When tetragonal Ir8W (I4/mmm, no. 139) is calculated with PBEsol (remark: without LO-TO splitting), the top optical phonon is 203 cm⁻¹.
When a neutral Ca monovacancy in triclinic CaCO3 (P-1, no. 2) (calculated in a cell of 30 atoms) is calculated with r2SCAN, the mean outward shift of the defect site's first shell of neighbours is 0.213 Å and the largest shift of a host atom is 0.721 Å.
When a neutral Cu antisite on the Pb site in triclinic PbCuAsO4 (P-1, no. 2) (calculated in a cell of 28 atoms) is calculated with HSE06, the calculated widest gap near the Fermi level is 2.345 eV, the calculated gap between filled and empty levels is 0.841 eV, the net spin moment of the cell is 1 μB and the largest spin moment on one atom is 0.763 μB.
We ran r2SCAN+SOC on monoclinic HgZnMg2F4 (P2/m, no. 10) (remark: doubtful: it includes the strain energy of another functional's geometry) and found that its energy of mixing from MgHgF2 and MgZnF2 in the R-3m structure is -4.021 meV/atom.
When a Li dopant on a Zn site (site 1 of 4) in orthorhombic Zn6CuIr (Pmm2, no. 25) (1 out of 24) is calculated with vdW-DF-cx, the density of states within about 0.4 eV of the Fermi level is 0.299 states/eV per atom.
When a Ni dopant on a Pt site (site 4 of 4) in monoclinic Pt8Co7Fe (C2/m, no. 12) (1 out of 24) is calculated with GAM, the density of states within about 0.4 eV of the Fermi level is 1.060 states/eV per atom, the spin polarisation near the Fermi level is -70.55 %, the net spin moment of the cell is 61.8 μB and the largest spin moment on one atom is 3.162 μB.
When a neutral Ag antisite on the Pt site (4-fold site) in tetragonal Sn4AgPt3Sr2 (P-4m2, no. 115) (calculated in a cell of 30 atoms) is calculated with PBEsol, the density of states within about 0.4 eV of the Fermi level is 0.434 states/eV per atom.
We ran LDA on a neutral In vacancy (site 1 of 4) in In4P3Sb (P1) (32-atom cell) (remark: doubtful: the moment doesn't fit the electron count, so bands are partly filled on this k-mesh) and found that its net spin moment of the cell is 0.593 μB and its largest spin moment on one atom is 0.233 μB.
We ran r2SCAN on the (110) surface of tetragonal BiAg5Mg4 (P4/mmm, no. 123) (4.8 Å thick film) (remark: doubtful) and found that its density of states within about 0.2 eV of the Fermi level is 0.388 states/eV per atom.
When CuO2Br (R-3m) is calculated with HSE06, the net moment is 0.41 μB per atom.
When orthorhombic Cu2AgAu (Pmmm, no. 47) is calculated with HSE06, the density of states within about 0.4 eV of the Fermi level is 0.222 states/eV per atom.
When monoclinic Ca6SeTe5 (C2/m, no. 12) is calculated with PBEsol, the lowest optical phonon at the zone centre (negative if imaginary) is 69.99 cm⁻¹.